Computed values

MgTe0.5Se0.5 (P63mc), random alloy by DFT-HSE06 => calculated E_gap 3.08 eV
CaMo₆S₈ (R3̄) by DFT-r2SCAN => calculated E_gap 0.00 eV [measured: band gap 0 eV (Chevrel phase, a metal, no gap)]